## indium gallium arsenide In2GaAs3 (P3m1), (11-20) surface plane, 6.4 Å thick film
DFT-r2SCAN results
theoretical minimum direct energy gap: 1.060 eV

## TaNb2AsP2 (Cm), P-site Si (Si_P) (site 3 of 4), site fraction 1/12
DFT-PBEsol results
remark: doubtful: it includes the strain energy of another functional's geometry
energy of substitution: 1.43 eV

## (100) Ti2SiGe surface (C2/m), 8.7 Å thick film
DFT-PBEsol results
mean density of states in a window of roughly ±0.2 eV centred on E_F: 0.734 states/eV per atom

## Ge6S3Se2Te (P3m1)
PET-OMat-S (machine-learned potential) results
incompressibility: 35 GPa

## BiSb3Se3Te3 (Pm), sheet, 1 monolayer
LAK results
remark: doubtful
E_vac − E_VBM: 4.89 eV

## (100) SnSi2Ge3 surface (I-4m2), 8.1 Å film with H-terminated surfaces
PET-OMAD-S (machine-learned potential) results
E_surf with the bulk solid and H2 molecules as reference states: 0.257 J m-2

## yttrium gallium scandium nitride YGa2Sc9N12 (C2/m)
DFT-PBEsol results
remark: doubtful: it includes the strain energy of another functional's geometry
ΔE_mix vs. Cmmm YSc3N4 and Cmmm GaSc3N4: 13.65 meV atom⁻¹

## Cd8SeS3Te4 (P3m1)
Stillinger-Weber (force field) results
second-order elastic constant C44: 24.79 GPa
highest Γ-point phonon frequency of the simulation cell: 341.9 cm^-1
ΔE_mix vs. P3m1 Cd2SeTe and P3m1 Cd2STe: 0.193 meV atom⁻¹
Poisson's ratio (Voigt–Reuss–Hill average): 0.275
isotropic aggregate V_P: 3.854 km/s
shear sound speed (polycrystalline): 2.148 km/s

## (10-10) wurtzite CdSe surface, 7.4 Å thick film
PBEsol+D3(BJ) results
theoretical minimum direct energy gap: 1.324 eV
lab value: bulk CdSe (P63mc): band gap 1.7 eV (bulk)

## Ge2SbAuTe5 (P3m1), Te-site Br (Br_Te) (next to 6 Ge), site fraction 1/20
DFT-r2SCAN results
remark: doubtful: it includes the strain energy of another functional's geometry
energy of substitution: -0.98 eV

## cadmium nickel oxide CdNi2O4 (I4_1/amd)
MS2 results
net magnetic moment μ: 0.29 μ_B/atom

## intermetallic Au3In (Pmmn), neutral Au vacancy (V_Au) (site 1 of 2), supercell size: 32 atoms, chemical potential limit: Au-rich
MACE-MPA-0 (machine-learned potential) results
E_f: 0.17 eV

## spinel Zr3N4, Zr-site Al (Al_Zr) (4-fold site), doped with 16.7% aluminum
HSEsol results
theoretical largest eigenvalue gap in the neighborhood of the Fermi level: 1.649 eV
theoretical gap between the highest occupied and lowest unoccupied levels: 0.000 eV
net magnetic moment of the simulation cell (spin only): 1 Bohr magnetons
largest local spin magnetic moment μ_spin: 0.124 Bohr magnetons
lab value: undoped Zr3N4 (phase not stated): band gap 2.2 eV (approximate value)

## MgZn5O6 (R3), neutral O vacancy (site 4 of 4), 24-atom cell, from the pure elements
DFT-PBE results
E_f: 3.76 eV

## (11-20) CsICl2 surface (R-3m), 15.0 Å thick film
PBE+D3 results
remark: doubtful: it includes the strain energy of another functional's geometry
E_surf: 0.15 J m-2

## (10-10) wurtzite InSb surface (P6_3mc), 8.0 Å thick film
HSE06+D3(BJ) results
E_vac − E_VBM: 4.93 eV
lab value: InSb (F-43m): ionisation energy 4.77 eV

## zirconium molybdenum carbide Zr4MoC5 (R-3m), neutral C vacancy (V_C) (site 3 of 3), 30 atoms per supercell
DFT-PBE results
average outward displacement of the defect's nearest neighbors: 0.194 Å
maximum host-atom displacement Δr_max: 0.302 Å

## ZrTiPt2Te8 (P2/m)
rSCAN results
remark: doubtful: it includes the strain energy of another functional's geometry
formation energy: -0.67 eV/atom

## intermetallic TiAl2, (010) film, thickness ≈ 12 Å, Si substituted for the outermost Al
DFT-PBEsol results
mean density of states in a window of roughly ±0.2 eV centred on E_F: 0.543 states/eV per atom

## B6C3SeS2, sheet
SCAN results
remark: doubtful
E_vac − E_VBM: 4.87 eV

## molybdenum rhenium sulfide MoReS4 (C2/m), sheet, 2-layer
PBE+D3(BJ) results
energy of cleavage: 0.60 J m-2

## ScAl2GaO6 (R3)
DFT-PBEsol results
formation energy: -2.94 eV/atom

## Sb4SSe2Te3 (Cm)
r²SCAN+D4 results
remark: doubtful: it includes the strain energy of another functional's geometry
formation energy: -0.22 eV/atom

## TaNb3P3N (Pm)
PET-OMat-S (machine-learned potential) results
volume per atom: 14.9 Å3/atom